DFT results

r2SCAN+rVV10, for the best-conducting or the mean polarisation predicts that IrGa2 (Fddd) (remark: above a zero of ε1 at 2.63 eV that is too damped to count) has a lowest plasmon energy (best-conducting or mean polarization) of 16.32 eV.

at 0 K, r2SCAN+rVV10 predicts that Rb2W3O9(TeO3) (P31c) has a largest linear electro-optic coefficient at constant strain of 13.48 pm/V, a maximum n³r (clamped) of 112.3 pm/V and a clamped (n³r/ε)_max with ε along the field of 8.04 pm/V.